1. sodium thallium sulfide NaTlS2 in Pna2_1, no. 33: r2SCAN+rVV10, an upper bound stabilisation energy of the polar phase relative to the non-polar reference -19.9 meV atom⁻¹, polarization switching barrier 8.5 meV atom⁻¹
2. ordered Mg0.2Zn0.8Se in Cmc2_1, no. 36: r2SCAN, an upper bound stabilisation energy of the polar phase relative to the non-polar reference 168.6 meV atom⁻¹, polarization switching barrier 168.6 meV atom⁻¹
3. AgHg2BS4 in Pmn2_1, no. 31: r2SCAN, an upper bound stabilisation energy of the polar phase relative to the non-polar reference 154.8 meV atom⁻¹, polarization switching barrier 154.8 meV atom⁻¹
4. lanthanum gallium oxide La3GaO6 in Cmc2_1, no. 36: r2SCAN+rVV10, an upper bound stabilisation energy of the polar phase relative to the non-polar reference 35.5 meV atom⁻¹, polarization switching barrier 231.0 meV atom⁻¹